DFT results

Task: estimate the transition-state theory on ωB97M-V//r2SCAN+rVV10 result for the reaction O-H* + Hf(NMe2)4 → O-Hf(NMe2)3* + HNMe2 (Hf(NMe2)4 = tetrakis(dimethylamido)hafnium) at a full inhibitor layer of butyl(dimethylamino)dimethylsilane (bound by SiMe2(nBu)(NMe2) + H* → SiC6H15* + C2H7N; 2.1 per nm²) on a-SiO2 slab with 4.1 surface OH per nm² (in-plane cell area 1.45 nm², pressure of the gas 10 Pa) (remark: not checked against measurements; one patch of a glass that a learned potential made; the slab has a lower form; with estimated vibrations).
Answer: Arrhenius desorption energy E_des of the gaseous product, T = 250 °C 0.56 eV and decadic logarithm of the rate constant for release of the gaseous product from the surface in s⁻¹ at 250 °C 11.4

Q: What does transition-state theory on r2SCAN+rVV10 give for the reaction F* + BuSH → SBu* + HF (BuSH = butanethiol) on HfO2 (amorphous, 6.7 surface F per nm²) (in-plane cell area 1.19 nm², pressure of the gas 10 Pa) (remark: not checked against measurements; one patch of a glass that a learned potential made; other bonds change too; the slab has a lower form)?
A: The Arrhenius desorption energy E_des of the gaseous product, T = 250 °C is 1.18 eV, the log10 of the product desorption prefactor in s⁻¹ (250 °C) is 16.2 and the decadic logarithm of the rate constant for release of the gaseous product from the surface in s⁻¹ at 250 °C is 4.8.

Task: estimate the transition-state theory on optB88-vdW//r2SCAN+rVV10 result for the reaction N-H* + SiH4 → N-SiH3* + H2 on amorphous Si3N4 with 4.3 NH2 and 4.3 NH per nm² (1.16 nm² cell, gas at 10 Pa) (remark: not checked against measurements; its edge-sharing tetrahedra may be unusually reactive; one patch of a glass that a learned potential made; the slab has a lower form).
Answer: Arrhenius desorption energy E_des of the gaseous product, T = 250 °C 0.02 eV and decadic logarithm of the rate constant for release of the gaseous product from the surface in s⁻¹ at 250 °C 12.4